First-principles data

compound  system  functional  remark  result
Mo-on-Mo(110) thermal ALD (Mo(C6H5CH3)2 → H2O)  doses: 10 Pa for 2 s then 100 Pa for 10 s, with 5 s purges  a mean-field microkinetic model on optB88-vdW//rev-vdW-DF2 (worse than guessing on published processes)  this model missed its lab check; the model has no sink for the precursor's carbon, so any that stays limits growth; saturation is unsure, as dense layers rebuild the surface; self-limited growth, with solid MoC favoured  net Mo atom uptake per ALD cycle at 400 °C 0.54 atoms/nm²
thermal ALD cycle MoCl5 → purge → Si2Cl6 → purge → H2 → purge for Mo3Si on the Si-terminated (110) surface of Mo3Si  doses: 10 Pa for 2 s then 100 Pa for 10 s then 100 Pa for 10 s, with 5 s purges  a mean-field microkinetic model on optB88-vdW//rev-vdW-DF2 (worse than guessing on published processes)  this model missed its lab check; some by-products' volatility is assumed; no growth of Mo3Si; that may be false, as this functional puts deposition too far uphill; the amount may depend on the film's assumed reach  net Mo atom uptake per ALD cycle at 200 °C -0.0051 atoms/nm²; net Si atom uptake per ALD cycle at 200 °C 0.00 atoms/nm²; net Mo atom uptake per ALD cycle at 300 °C -0.13 atoms/nm²; net Si atom uptake per ALD cycle at 300 °C -0.042 atoms/nm²
thermal ALD of MoSi2 on Si-terminated tetragonal MoSi2(112) from MoF6, then SiH4, then H2  doses: 10 Pa for 2 s then 100 Pa for 10 s then 100 Pa for 10 s, with 5 s purges  a mean-field microkinetic model on optB88-vdW//rev-vdW-DF2 (worse than guessing on published processes)  this model missed its lab check; some by-products' volatility is assumed; saturation is unsure, as dense layers rebuild the surface; self-limited growth, off the film's composition; not yet steady  net Mo atom uptake per ALD cycle at 200 °C 0.27 atoms/nm²; net Si atom uptake per ALD cycle at 200 °C 0.00 atoms/nm²